compound; space group; system; method; remark; thermopower at 600 K for a doping level of 1e+18 cm⁻³ [μV/K]; thermopower at 600 K for a doping level of 1e+19 cm⁻³ [μV/K]
tetragonal copper cadmium gallium selenide (CuCd2GaSe4); I-42m, #121; electron transport; r²SCAN + SOC; The undoped crystal's own electrons and holes change the coefficient by 10 μV/K or more up to 10¹⁸ per cm³ at 900 K, and the second set's often at heavier doping and lower temperature too. Those values hang on the gap, and on giving electrons and holes the same relaxation time. r2SCAN usually makes a gap too narrow. HSE06 gives these bands a gap of 1.29 eV; -275; -116